Crystal & Space group & Functional & Remark & Electron effective mass [electron masses] \\
\hline
Al1 Sb1 Te1 Zn1 & R3m, rhombohedral & LAK & - & 0.16 \\
Ge1 P2 Sr1 & I-42d, tetragonal & GGA-PBEsol & - & 0.37 \\
Ag1 H6 Ir1 K1 Rb1 & F-43m, cubic & r2SCAN+SOC & - & 0.74 \\
In1 N4 Sc1 Y2 & Cm, monoclinic & TASK & - & 0.41 \\
Ba2 H5 Ir1 & I4mm, tetragonal & HSE12s & doubtful & 0.86 \\
Ba1 Bi2 Ca1 Zn1 & Cmc2_1, orthorhombic & r²SCAN & - & 0.26 \\
Ir1 Na1 O6 Rb2 & Fm-3m, cubic & MS0 & - & 1.14 \\
Li2 O6 Si1 Te1 & R3, rhombohedral & HSE & - & 0.65 \\
BaLaScHfO6 & R3 & LDA & - & 0.57 \\
Ge1 Sc1 Te3 & P-31m, trigonal & SCAN+rVV10 & - & 0.49 \\
ordered MgTe0.75S0.25 & Cm, monoclinic & GGA-PBEsol & - & 0.23 \\
O1 Sr1 Te1 Zn1 & P6_3mc, hexagonal & LMBJ & - & 0.41 \\
As1 Br6 K1 Li2 & R-3, rhombohedral & GAM & - & 0.90 \\
BaCa2I5Br & Cm & GGA-PBEsol & doubtful & 0.70 \\
Au3 Cs1 P2 Rb2 & R-3m, rhombohedral & r²SCAN & - & 0.35 \\
RaP2O6 & P-31m & TASK & - & 0.55 \\